{"compound": "ordered Mg0.75Cd0.25S", "space_group": "No. 215", "method": "HSE06", "computed E_gap [eV]": 3.8}
{"compound": "MnAl30HfO48", "space_group": "P1", "method": "r2SCAN", "heat of formation [eV atom⁻¹]": -3.2}
{"compound": "wurtzite-derived Zn3MoN4", "method": "HSE06", "computed minimum direct energy gap [eV]": 3.55, "computed E_gap with SO coupling [eV]": 3.28}
{"compound": "Cs3Zn3As2P", "space_group": "Cmcm", "system": "(100) surface", "method": "r2SCAN", "surface energy per unit area [J/m2]": 0.3}
{"compound": "Ba4Zn4Ge19", "space_group": "I-43m", "system": "P on Ge's site", "method": "a hydrogen-like model (on r²SCAN's band mass)", "remark": "a hydrogen-like estimate", "P donor level below the conduction band minimum [eV]": 0.01, "distance of the deepest charge transition level from the closer band edge [eV]": 0.01}
{"compound": "BiGa(BO3)2", "space_group": "R-3c", "method": "r2SCAN", "bulk modulus B_0 [GPa]": 167}
{"compound": "Cs2Au", "space_group": "P63/mmc", "system": "(21-30) surface", "method": "r²SCAN+rVV10", "surface energy per unit area [J/m2]": 0.1}
{"compound": "LaPd5In2", "space_group": "I4/mmm", "method": "r2SCAN", "shear modulus [GPa]": 39, "elastic modulus (E) [GPa]": 105}
{"compound": "Ti2GeO6", "space_group": "No. 12", "method": "r²SCAN+U", "net magnetic moment μ [μB/atom]": 0.0}
{"compound": "Ag12Cd12Ga11CmTe36", "space_group": "Cm", "method": "r²SCAN+rVV10", "heat of formation [eV atom⁻¹]": -0.4}
{"compound": "spinel LiTi2O4", "system": "(310) slab", "method": "r2SCAN", "surface energy per unit area [J/m2]": 1.3}
{"compound": "Ra2CdO3", "space_group": "Cmc21", "system": "(100) surface", "method": "HSE06, as a correction to r²SCAN+rVV10", "IP (HSE06) [eV]": 3.26, "E_vac − E_CBM (HSE06, most stable face) [eV]": 1.06}
{"compound": "Ca2LuSbO6", "space_group": "P21/c", "method": "r2SCAN", "heat of formation [eV atom⁻¹]": -3.0}
{"compound": "cesium magnesium phosphide CsMg4P3", "space_group": "No. 123", "method": "r2SCAN", "density [g/cc]": 2.66, "cohesive energy [eV atom⁻¹]": 3.02}
{"compound": "Sr11P6O2", "space_group": "No. 5", "method": "HSE06", "computed E_gap [eV]": 1.8}
{"compound": "NaNO3", "space_group": "No. 212", "method": "r²SCAN+rVV10", "net magnetic moment μ [μB/atom]": 0.0}
{"compound": "Sc-Zr compound Sc5Zr3", "space_group": "No. 38", "method": "r2SCAN", "bulk modulus B_0 [GPa]": 70}
{"compound": "Y3AsS3", "space_group": "I4132", "system": "(110) surface", "method": "r2SCAN", "surface energy per unit area [J/m2]": 0.8}
{"compound": "CsGa4O(OH)3F8", "space_group": "Cm", "method": "r2SCAN", "cell volume per atom [Å3/atom]": 13}
{"compound": "calcium bismuth selenide Ca2Bi12Se21", "space_group": "No. 148", "system": "(0001) slab", "method": "r²SCAN+rVV10", "surface energy per unit area [J/m2]": 0.2}
{"compound": "Mo2SiS6", "space_group": "No. 35", "system": "(041) slab", "method": "r²SCAN+rVV10", "remark": "may be polar", "surface energy per unit area [J/m2]": 0.7}
{"compound": "La4SiTe3", "space_group": "No. 65", "system": "(201) slab", "method": "r2SCAN", "r2SCAN E_ads(NH3, molecular) [eV]": -0.85}
{"compound": "TlCa3InTe4", "space_group": "P3m1", "method": "r2SCAN", "computed minimum direct energy gap [eV]": 1.64}
{"compound": "La6AgBi5", "space_group": "C2/m", "system": "(131) surface", "method": "r2SCAN", "surface energy per unit area [J/m2]": 0.5}